Calculated properties

We ran PET-OMat-S (machine-learned potential) on neutral helium at an interstitial site (He_i) in Hf6InN in No. 148 (32-atom cell, μ_i = μ_i(pure element)) and found that its E_form is 1.2 eV.